Computed values

Calculations on AlCdSbS(11-20) surface in R3m (8.5-Å-thick slab) with r2SCAN meta-GGA yield an electron affinity of 3.75 eV. With HSE06 hybrid DFT, we obtain for AgBSe2(110) surface in I-42d (4.0-Å-thick slab) an electron affinity of 3.39 eV. Calculations on ordered RbCl0.8I0.2(100) surface in C2/m (13.7-Å-thick slab) with GGA-PBEsol yield an electron affinity of 1.11 eV. With MS1, we obtain for AlNaSe2(010) surface in C2/c (4.4-Å-thick slab) an electron affinity of 2.31 eV. With TASK, we obtain for CsI2Br(001) surface in Pnma (14.5-Å-thick slab) an electron affinity of 3.78 eV. With HSE12s, we obtain for a (001)-oriented film of ZnMg2O3 (~13 Å thick ({100} of the parent cubic lattice)) an electron affinity of 2.48 eV. With HSE06 hybrid DFT, we obtain for TaO2(001) surface in P21/c (10.1-Å-thick slab) an electron affinity of 3.39 eV. Calculations on the (010) surface of BeHg5Te6 in Cm (6.7 Å film) with SCAN yield an electron affinity of 4.07 eV.